{"compound": "iridium (Ir)", "method": "DFT-LDA", "mean density of states in a window of roughly ±0.4 eV centred on EF [states/eV per atom]": 0.899}
{"compound": "tetragonal CsO2", "space_group": "I4/mmm", "method": "revPBE", "E_form [eV atom⁻¹]": -0.89, "expt.": "formation enthalpy = -286.2 kJ/mol (single crystal, 298 K)"}
{"compound": "hcp hafnium metal", "space_group": "P6₃/mmc, no. 194", "system": "(0001) in-plane biaxial strain of -2%", "method": "GGA-PBE", "mean density of states in a window of roughly ±0.2 eV centred on EF [states/eV per atom]": 0.809, "mean carrier speed at the Fermi energy [10⁵ m/s]": 3.805, "E_strain [meV per atom]": 12.42, "mean in-plane stress (negative in compression) [GPa]": -4.456}
{"compound": "NbP₂Ta", "space_group": "Pc, no. 7", "method": "HSE06 hybrid DFT", "remark": "doubtful: it includes the strain energy of another functional's geometry", "mixing energy relative to NbP and TaP in the I41md structure [meV per atom]": -1.727}
{"compound": "CNNaO", "space_group": "R3m, no. 160", "system": "(0001) in-plane biaxial strain of +2.4%", "method": "r2SCAN meta-GGA", "E_strain [meV per atom]": 1.802, "mean in-plane stress (negative in compression) [GPa]": 0.978}
{"compound": "cubic boron monoarsenide", "system": "(001) in-plane biaxial strain of -2.4%", "method": "PBE0@PBE", "calculated band-gap energy [eV]": 2.11, "expt.": "unstrained BAs (F-43m): band gap = 1.8 eV (approximate value)"}
{"compound": "wulfenite (lead molybdenum oxide)", "method": "DFT-LDA", "hole effective mass (harmonic mean over directions) [m_0]": 1.217}
{"compound": "C₃Hf₂Nb₂", "space_group": "I4/mmm, no. 139", "method": "r2SCAN meta-GGA", "elastic modulus C33 [GPa]": 458.1, "elastic modulus C44 [GPa]": 134.1, "Poisson's ratio from the Hill-averaged bulk and shear moduli": 0.267, "polycrystalline longitudinal sound velocity [km s⁻¹]": 6.280, "transverse elastic wave velocity in the polycrystal [km s⁻¹]": 3.539, "Debye temperature ΘD from the average sound velocity [K]": 493.9}